Computed values

- ScFe5Ga7 in Cm, V_Fe[0] defect (next to 4 Fe and 6 Ga), calculated in a cell of 26 atoms: PBEsol DOS within ~0.4 eV of E_F 0.618 states/eV per atom, spin polarisation near the Fermi level -21.49 %, total spin moment m_s of the cell 14.16 μ_B, largest on-site spin moment 2.134 μ_B
- In4Ga3Te6Se in P-1, Se_In[0] defect (next to 1 Se and 5 Te), 28-atom supercell, referenced to the pure elements: LDA (remark: doubtful: it includes the strain energy of another functional's geometry) formation energy 1.0 eV
- Mo3Si4 in I4/mmm, Si_Mo[0] defect (14-fold site), supercell of 35 atoms, under silicon-rich conditions: HSE06 (remark: doubtful: it includes the strain energy of another functional's geometry) formation energy 1.4 eV
- SrLa2(10-11) surface in P-3m1, 12.4 Å slab: HSE06 electron work function 2.7 eV